First-principles data

| Compound | Space group | System | Theory | Remark | Density of states within about 0.2 eV of the Fermi level [states/eV per atom] |
|---|---|---|---|---|---|
| ScTi3 | Pmmn | - | HISS | - | 0.590 |
| Hf4MgN5 | I4/m | (100)-oriented surface, d_slab = 10.6 Å | HSE06 | - | 0.278 |
| PdNb | C2/m | (100)-oriented surface, d_slab = 4.5 Å | HSE06 | doubtful | 0.583 |
| In5Sr | Cmmm | (100)-oriented surface, d_slab = 7.0 Å | HISS | doubtful | 0.383 |